crystal & case & functional & result \\
\hline
second intermediate in the aqueous cleavage of the Si-C bond of SiF3-CH2Cl (a cluster model of a low-k film, as made or after a plasma) by water & 3 further explicit waters, in pure water, associative path; at this point: adduct & B3LYP-D4/C-PCM & Si-C distance (bond to the leaving group) 1.895 Å; Si-O distance (new bond) 1.690 Å; angle between the new bond and the bond to the leaving group 121 degrees \\
TS for ligand exchange between Pt(CH3)2(CO)2 and SiH3N(CH3)2 in the gas phase giving Pt(N(CH3)2)(CH3)(CO)2 + SiH3CH3 & along the singlet reaction coordinate & ωB97X-D3(BJ) & Si-C distance (forming bond) 2.25 Å; Si-C Mayer bond order (forming bond) 0.60 \\
the transition state of the gas-phase reaction Ru(cyclo[CHCHCHCHN])(EtCp) + Si(CH3)(OSiH3)3 → Ru(cyclo[CHCHCHCHN])(CH3) + Si(OSiH3)3(cyclo[C(CH2CH3)CHCHCHCH]) & singlet path, step 1 of 2; second reactant: a molecular model of a methyl; surface modeled: a low-k organosilicate & ωB97X-D3(BJ) & Si-C distance (bond that the reaction forms) 3.35 Å; Si-C Mayer bond order (bond that the reaction forms) 0.00 \\
second intermediate in the aqueous oxidation of the Si-C bond of Si(OH)F2-CH2SiH3 (a cluster model of SiC or SiCO) by H2O2 with F⁻ & 3 further explicit waters, etchant at 1 mol/L, its parts already together, multistep oxidation; at this point: adduct & B3LYP-D4/C-PCM & Si-C distance (bond to the leaving group) 1.914 Å \\
the transition state of the gas-phase protolysis SiH(CH3)3 + H2 → SiH2(CH3)2 + CH4 & singlet path & ωB97X-D3(BJ) & Si-C distance (breaking bond) 2.19 Å; Si-C Mayer bond order (breaking bond) 0.56; H-H distance (breaking bond) 1.13 Å; H-H Mayer bond order (breaking bond) 0.34; Si-H distance (forming bond) 1.76 Å; Si-H Mayer bond order (forming bond) 0.42 \\
reactant complex of the gas-phase insertion Si(CH3)3(N(CH3)2) + SiHCl → CH3N(CH3)Si(CH3)2SiHClCH3 & spin singlet & ωB97X-D3(BJ) & Si-C distance (bond that the reaction breaks) 1.86 Å; Si-C Mayer bond order (bond that the reaction breaks) 1.19; Si-Si distance (bond that the reaction forms) 3.07 Å; Si-Si Mayer bond order (bond that the reaction forms) 0.04; Si-C distance (bond that the reaction forms) 3.34 Å; Si-C Mayer bond order (bond that the reaction forms) 0.00 \\
first-order saddle point on the gas-phase ligand-exchange pathway from Ni(CH2CHCH2)2 + SiCl(CH3)3 to Ni(CH2CHCH2)Cl + Si(CH2CHCH2)(CH3)3 & along the singlet reaction coordinate & ωB97X-D3(BJ) & Si-C distance (forming bond) 3.11 Å; Si-C Mayer bond order (forming bond) 0.09 \\
gas-phase formation of SiH3Cl and AlH2(CH3) from SiH2ClCH3 and AlH3 via ligand exchange & - & ωB97X-D3(BJ) & Si-C distance (reacting bond in the first reactant) 1.86 Å; Si-C Mayer bond order (reacting bond in the first reactant) 1.13; Hirshfeld charge on the Si in the first reactant 0.35 e; Al-H distance (reacting bond in the second reactant) 1.59 Å; Al-H Mayer bond order (reacting bond in the second reactant) 0.95; Hirshfeld charge on the Al in the second reactant 0.49 e \\